Calculated properties

Mo2Si2O7 (#43) was studied in r2SCAN+U, where its density equals 4.63 g/cm³ and its energy above competing phases equals 75 meV/atom. Within r2SCAN, YNi2Au3 (Imm2) is found to have a density of 13.36 g/cm³, an energy above competing phases of 67 meV/atom, a cohesive energy of 4.39 eV/atom and a states at Fermi level of 0.37 per eV per atom. Within r2SCANh, Y3ThH6 (#166) is found to have a density of 5.95 g/cm³ and an energy above competing phases of 31 meV/atom. Ca2NiAg (#10) was studied in r2SCAN, where its density equals 3.99 g/cm³, its energy above competing phases equals 43 meV/atom, its cohesive energy equals 3.09 eV/atom and its states at Fermi level equals 0.60 per eV per atom. LiSiBO4 (#82) was studied in r2SCAN, where its density equals 2.77 g/cm³, its energy above competing phases equals -8 meV/atom and its cohesive energy equals 6.17 eV/atom. AuIn2GaO5 (#164) was studied in r2SCAN, where its density equals 8.21 g/cm³, its energy above competing phases equals 11 meV/atom and its cohesive energy equals 4.42 eV/atom. LaAg5In2 (#1) was studied in r2SCAN, where its density equals 8.86 g/cm³, its energy above competing phases equals 13 meV/atom, its cohesive energy equals 3.13 eV/atom and its states at Fermi level equals 0.42 per eV per atom. Within r2SCAN, ordered In0.4Al0.6N (#4) is found to have a density of 5.17 g/cm³, an energy above competing phases of 27 meV/atom and a cohesive energy of 4.94 eV/atom. Experimentally, CdO (rock salt, Fm-3m) has a cohesive energy of 147.5 kcal/mol. Experimentally, CdO (rock-salt, Fm-3m) has a density of 8.2 g/cm³. CdO (Pm-3m) was studied in r2SCAN, where its density equals 8.85 g/cm³, its energy above competing phases equals 424 meV/atom, its cohesive energy equals 2.79 eV/atom and its states at Fermi level equals 0.06 per eV per atom. Within r2SCAN+U, HfMoO4 (#14) is found to have a density of 8.77 g/cm³ and an energy above competing phases of 53 meV/atom. α-Y2TiO5 was studied in r2SCAN, where its density equals 4.74 g/cm³ and its cohesive energy equals 7.13 eV/atom. Within r2SCAN, Ta7B2 (#59) is found to have a density of 15.79 g/cm³, an energy above competing phases of 21 meV/atom, a cohesive energy of 7.96 eV/atom and a states at Fermi level of 0.71 per eV per atom. Within r2SCAN+rVV10, Al2Sn2O5 (#4) is found to have a density of 5.30 g/cm³, an energy above competing phases of 44 meV/atom and a cohesive energy of 5.66 eV/atom. Co2RuSb4 (P21/c) was studied in r2SCAN+rVV10, where its density equals 8.90 g/cm³, its energy above competing phases equals 80 meV/atom, its cohesive energy equals 4.08 eV/atom and its states at Fermi level equals 0.43 per eV per atom. Measurements on SiO2 (hexagonal quartz-like) find a density of 2.65 g/cm³. Measurements on SiO2 (phase not stated) find a cohesive energy of 6.43 eV per atom (heats of formation). SiO2 (#122) was studied in r2SCAN, where its density equals 1.96 g/cm³, its energy above competing phases equals 364 meV/atom and its cohesive energy equals 6.11 eV/atom. Within r2SCAN+rVV10, HfNbSe4 (P63/mmc) is found to have a density of 6.87 g/cm³, an energy above competing phases of 38 meV/atom, a cohesive energy of 5.28 eV/atom and a states at Fermi level of 0.27 per eV per atom.